Computed values

formula	case	theory	remark	result
clean TiN(100)	reaction Hacac → C5H7O2* + H* (by C-H scission, with the H going to the surface's N; Hacac = acetylacetone (enol)), 1.16 nm² cell	r²SCAN+rVV10	-	atoms-in-molecules (AIM) charge of the reacting Ti atom at the transition state 1.88 e; atoms-in-molecules (AIM) charge of the reacting N atom at the transition state -1.73 e; atoms-in-molecules (AIM) charge of the reacting C atom at the transition state -0.23 e; atoms-in-molecules (AIM) charge of the reacting H atom at the transition state 0.28 e
amorphous TiO2 surface bearing 4.1 OH groups per nm²	reaction AcOH → OAc* + H* (by O-H scission; AcOH = acetic acid), 1.46 nm² cell	r²SCAN+rVV10	one patch of a glass that a learned potential made	atoms-in-molecules (AIM) charge of the reacting Ti atom at the transition state 2.32 e; atoms-in-molecules (AIM) charge of the reacting H atom at the transition state 0.65 e